Fr2HgF6 (Fm-3m), point defect Va_F×, 36-atom simulation cell, with respect to the elemental phases / r2SCAN / formation energy: 0.56 eV
CaMg2Au2 (I4/mmm), Cd substituting for Ca, 1 in 5 / r2SCAN / lattice constant a: 4.211 Å / lattice constant c: 12.35 Å / mean distance from the doped site to its 8 nearest neighbours: 3.235 Å / change in volume per atom: -1.485 %
Ag5Te2Se (C2/c) / HSE06 (remark: doubtful: it includes the strain energy of another functional's geometry) / formation energy: -0.07 eV/atom
PbRu2TiO6 (R3) / PBEsol+DMFT / largest lasting moment of a d shell in the paramagnet: 0.788 μB / largest instantaneous moment of a d shell: 1.461 μB